With DFT-r2SCAN, we obtain for ordered LuCl$_{1.5}$I$_{1.5}$ (P$\bar{6}$, hexagonal) a volume of 35.9 Å³ per atom. With optPBE-vdW, we obtain for Nb$_{2}$Pd (I4/mcm, tetragonal) a volume of 17.7 Å³ per atom.